Simulation summary

crystal, case, theory, remark, result
N2H4* dissociation to NH2NH* + H* on CO/Ir(111) with 7.8 CO species/nm², slab cell with a surface area of 1.03 nm², harmonic transition-state theory on optB88-vdW//rev-vdW-DF2, "the same calculation in rev-vdW-DF2 missed its lab check on clean surfaces' barriers; the layer rearranges into a higher form than its reference, and a lower one may exist; any barrier to entering the layer is left out", "base-10 logarithm of the reaction probability per incident gas molecule at 300 °C, if not blocked by the layer -0.1"
the reaction RuCl2(CO)3* → RuCl(CO)3* + Cl* on Ru(0001) precovered with 15.7 Zn per nm², 1.02 nm² cell, harmonic transition-state theory on r2SCAN+rVV10//rev-vdW-DF2, "the same calculation in rev-vdW-DF2 missed its lab check on clean surfaces' barriers; may be too fast, as any rise to the separated fragments isn't counted", log10 of the reactive sticking coefficient at 300 °C 0.0
HI* → H* + I* on CH2CHCH2-precovered Rh(111) (3.0 CH2CHCH2/nm²), slab cell with a surface area of 1.01 nm², harmonic transition-state theory on RPBE//rev-vdW-DF2, any barrier to entering the layer is left out; the saddle is mainly another motion than the bond's breaking, "base-10 logarithm of the reaction probability per incident gas molecule at 300 °C, if not blocked by the layer -4.4"
the reaction CH3OH* → CH3* + OH* on Mo(110) precovered with 2.7 CH2CHCH2 per nm², 1.12 nm² cell, harmonic transition-state theory on optB88-vdW//rev-vdW-DF2, "the same calculation in rev-vdW-DF2 missed its lab check on clean surfaces' barriers; any barrier to entering the layer is left out; only an estimate, as no saddle converged", "base-10 logarithm of the reaction probability per incident gas molecule at 300 °C, if not blocked by the layer -2.6"